DFT results

Within PET-MAD-S 1.6 (machine-learned potential), SnSi6C7 [R3m, rhombohedral] (+3% uniaxial strain along [11-20]) is found to have a strain energy Es of 11.67 meV atom⁻¹ and a uniaxial stress (tension positive) of 11.10 GPa.
Within PBEsol+D3(BJ), SnCdO2 [P4mm] is found to have a computed lowest direct bandgap of 1.062 eV.
Within revTPSS, Ag3Co [Imm2, orthorhombic] is found to have a net magnetic moment μ of 0.5 μB/atom.
TiPd2Ir [Fm-3m, cubic] was studied in PBEsol, where its formation enthalpy equals -0.2 eV per atom.